DFT results

gas-phase formation of NbH(CH3)2Cl2 and BH2CH3 from Nb(CH3)3Cl2 and BH3 via ligand exchange by ωB97X-D3(BJ) → Nb-H distance (new bond in the first product) 1.72 Å, Nb-H Mayer bond order (new bond in the first product) 0.97, Hirshfeld charge on the Nb in the first product 0.74 e, B-C distance (new bond in the second product) 1.56 Å, B-C Mayer bond order (new bond in the second product) 1.16, Hirshfeld charge on the B in the second product 0.18 e
reaction Ti(CH3CH(CH3)O)4* → Ti(CH3CH(CH3)O)3* + CH3CH(CH3)O* on Si/Ti-terminated C54-TiSi2(131) (axes a < b < c) by rev-vdW-DF2 (remark: this method missed its lab check; the barrier may be too low, as DFT didn't follow the whole path) → activation barrier from the adsorbed reactant 0.15 eV, energy of the transition state relative to the gas-phase reactant -3.59 eV
Mo–O bond cleavage in MoO2(OH)-OMoO2OH (a cluster model of MoO3) by OH⁻ in aqueous solution, no further explicit waters, etchant at 1 mol/L, hydrolysis by PBE0-D3(BJ)/SMD//B3LYP-D4 (remark: this method missed its lab check; the metal has fewer neighbors than in many solids, so may react far more easily than its film; the metal may hold too few waters; with so few waters the barrier may be far off; ωB97M-V's barriers on metals are below measured ones; forms with a further bridge, which can be much lower, were left out) → Gibbs energy barrier at 25 °C (largest rise from the reactants or any minimum reached first) 26.9 kJ/mol, log10 of the Eyring rate per bond in s⁻¹ (25 °C, 1 mol/L of etchant) 8.1
Cl(ads) on TaSi2(10-12) (Si termination, N(CH3)2 precoverage 3.9 nm⁻²), 1.53 nm² cell by r2SCAN+rVV10//rev-vdW-DF2 (remark: the same calculation in rev-vdW-DF2 missed its lab check on clean surfaces) → adsorption energy (negative if bound) -3.60 eV, change in adsorption energy from the clean surface (positive if weaker) 0.13 eV
InMe3 adsorbed on bare amorphous Al2O3, coverage 0.90 per nm², intact by r2SCAN+rVV10 (remark: partly dissociated, with a bond stretched by over 18%; one small patch, and a learned potential made the glass; at best metastable, as a reacted form is lower in r2SCAN+rVV10) → deformation energy of the surface 1.00 eV, deformation energy of the adsorbate 1.94 eV, interaction energy of the deformed adsorbate and surface -4.75 eV, nonlocal dispersion term of the adsorption energy -0.33 eV
a single Mg adatom on bare β-Mo2N(001) by rev-vdW-DF2 (remark: the same calculation in r2SCAN+rVV10 missed its lab check on metal adatoms) → adsorption energy from the free atom (negative if bound) -1.601 eV
Ru(dmbd)(CO)2 adsorbed on Al/Ru-terminated RuAl(110), dmbd: 2,3-dimethylbutadiene by rev-vdW-DF2 → shortest bond from adsorbate Ru to surface Al 2.59 Å, shortest bond from adsorbate Ru to surface Ru 2.68 Å, shortest bond from adsorbate C to surface Ru 2.10 Å, shortest bond from adsorbate H to surface Ru 2.01 Å, shortest bond from adsorbate C to surface Al 2.32 Å, shortest bond from adsorbate O to surface Ru 2.24 Å
wet-etch step in which HF in water breaks the Zr-O bond of the ZrO2 cluster model Zr(OH)3-OZr(OH)3, 1 further explicit water, etchant at 1 mol/L, a path on which the metal first binds the new group by ωB97M-V/SMD//B3LYP-D4 (remark: this method missed its lab check; no saddle was found, so a constrained structure stands in for it; includes the metal's uptake of water; the metal may hold too few waters; forms with a further bridge, which can be much lower, were left out) → Gibbs energy of the third transition state relative to the separated reactants (Zr-O breaks, 25 °C) -22.1 kJ/mol
short-circuited Mo(110)/ZrO2(001)/Mo(110) capacitor with a polar Pca2_1 film, 8 cation planes thick, bcc Mo strained to fit the film, abrupt single-domain model, polarization counted from cubic fluorite, with 1/2 O added for each outermost cation at its top interface, at the bottom electrode by TASK on r2SCAN+rVV10 geometries (remark: the same calculation in r2SCAN+rVV10 missed its lab check; includes any change in the interface's bonding) → change in the electron barrier on polarization switching (pointing away from the electrode minus toward it) -0.05 eV
sulfur-modified NiSi(010) (initially bare, 10.6 adsorbed S/nm², Pnma indexing with b as the smallest lattice constant), 1.13 nm² cell by r2SCAN+rVV10 (remark: a rebuilt layer, which a real surface needn't reach; from a provisional projection; the starting surface has a lower form) → mean ICOHP of the intact back bonds to Si before the modification (surface Ni bonded to 2 S of the added atoms) -2.17 eV, mean ICOHP of the intact back bonds to Si after the modification (surface Ni bonded to 2 S of the added atoms) -2.09 eV
adsorbate-free Ge(001)-(2×1), reaction Si3H8(g) → SiH(SiH3)2* + H* (dissociative adsorption; SiH(SiH3)2 goes to the Sn atom and H to the Ge atom) at neighbouring atoms of two dimers in one row (bare Ge and bare Sn), 2.56 nm² cell by r2SCAN+rVV10 (remark: not checked against measurements) → adsorption energy before reaction (negative if bound) -0.73 eV
diamond (C), (Mg_C–V_C) defect complex, charge -3, spin 1/2, about Ci symmetry, nucleus: C with 3 C at 1.49 to 1.51 Å and 1 Mg at 2.07 Å, with the most spin, mean of 2 alike by HSE06 → isotropic ¹³C hyperfine coupling a 85.5 MHz, axial ¹³C hyperfine coupling b (A∥ = a + 2b) 24.2 MHz, net spin on the atom (in its Voronoi cell) 0.210 electrons, net s spin on the atom (in its PAW sphere) 0.016 electrons, net p spin on the atom (in its PAW sphere) 0.132 electrons
bixbyite Y2O3, (V_O–V_Y) defect complex, charge -2, spin 1/2, on the Y site with 6 O at a mean 2.28 Å, about C1 symmetry, nucleus: O with 4 Y at 2.22 to 2.34 Å, 4.29 Å from the atom with the most spin by PBEsol on HSE06 geometries → isotropic ¹⁷O hyperfine coupling a -10.9 MHz, axial ¹⁷O hyperfine coupling b (A∥ = a + 2b) -2.23 MHz, net spin on the atom (in its Voronoi cell) 0.046 electrons
diamond-cubic Ge in Fd-3m, interstitial Cr, at the measured lattice, charge +1, spin 5/2, about Td symmetry by DD-PBE0 on HSE06 geometries → net spin on all the Cr atoms 4.00 electrons, net spin on all the Ge atoms 1.00 electrons
GaP, (N_P–V_P) defect complex, charge 0, spin 1/2, about C1 symmetry, nucleus: P with 4 Ga at 2.34 to 2.44 Å, 2.44 Å from the atom with the most spin by HSE06 (remark: this charge is never the stable one) → net spin on the atom (in its Voronoi cell) 0.067 electrons, net s spin on the atom (in its PAW sphere) 0.008 electrons, net p spin on the atom (in its PAW sphere) 0.030 electrons, net d spin on the atom (in its PAW sphere) 0.002 electrons
rhodium (111) surface, bare before adsorption, with 1.3 × 10¹⁴ F atoms/cm² adsorbed, reaction F(g) → F(surface), 0.75 nm² cell by RPBE//r2SCAN+rVV10 (remark: r2SCAN+rVV10 missed its lab check; its electronic state is in doubt; r2SCAN+rVV10's magnetism here may be an artefact) → mean reaction energy (from zero up to this coverage) -3.18 eV
Si(110), with one H on each top Si atom, etch step H(g) → H (on the site's neighbour Si), with the surface's Si-Si parted (the first reaction of H• near the Si-Si chain bond of (*Si)(*SiH)2SiH), 1.25 nm² cell by RPBE//r2SCAN+rVV10 (remark: not checked against measurements) → reaction energy (from the separated reactants to the product) -0.88 eV
niobium cluster (n = 6) on a monolayer MoTe2 support, lowest form found, unreacted with the surface by PBEsol (remark: the same calculation in r2SCAN+rVV10 missed its lab check; the program warned about an electronic state) → binding energy per atom against free atoms (positive if bound) 5.34 eV
amorphous oxide of Ga and Zn in the atomic ratio 5:1, Zn atom (bonded to 4 O; 3.37 Å from the defect) at interstitial H (charge -1; as H on metal; nearest metals Ga at 1.6 Å, Zn at 2.0 Å, Ga at 3.1 Å, Zn at 3.1 Å and Zn at 3.2 Å) by HSE06 on r2SCAN geometries (remark: such values missed their lab check; a learned potential made the glass; usually not the lowest form at this charge; includes a lasting rearrangement of the glass) → quadrupole coupling C_Q of ⁶⁷Zn 12.4 MHz
ZnO, point defect As_O, net spin 0 μB at charge +3 and 1 μB at charge +2 by HISS (remark: it has rearranged away from the named sites; the same atoms are lower as another defect; a lower electronic state was found; one charge is never the lowest (negative U); one vibration describes it poorly; such barriers missed their lab check, and real ones can be far lower) → classical capture barrier from the configuration-coordinate curves (hole capture at charge +2) 0.07 eV
glassy ZnSnO3, one H2 molecule by PBE0-D3(BJ) on r2SCAN+rVV10 geometries (remark: not checked against measurements; a learned potential made the glass; for the intact gas, which may also react with the glass; in some cells one of the path's saddles is unconfirmed, so the barrier may be too low, or a lower path may be missing, or the gas reacts beyond the saddle, or the energy may include a settling of the glass, or a lower site may be missing) → barrier to diffusion (highest point of the easiest path through the glass, relative to the lowest site, median over 3 cells) 1.45 eV
gaseous Ta(CH3O)3I2 by ωB97X-D3(BJ) → dipole moment 2.15 D
amorphous In-Ga-Zn oxide (In:Ga:Zn = 4:1:1), O atom (bonded to 4 In; 3.92 Å from the defect) at an O vacancy with one H 3.7 Å away (charge -1; as H on metal; the missing O was bonded to 4 In; the metals nearest to the vacant site are Ga at 1.7 Å, In at 1.7 Å, In at 1.8 Å, In at 3.2 Å and Zn at 3.6 Å) by r2SCAN (remark: such values missed their lab check; a learned potential made the glass; it may ionize in a larger cell; metals trap two of the electrons, and in HSE06 such forms are almost never as stable as charge +1) → quadrupole coupling C_Q of ¹⁷O -2.48 MHz, field-gradient asymmetry η 0.50
Al in Fm-3m, Cu on Al's site by optB86b-vdW on r2SCAN geometries (remark: not checked against measurements) → solution energy (against bulk Cu) -0.18 eV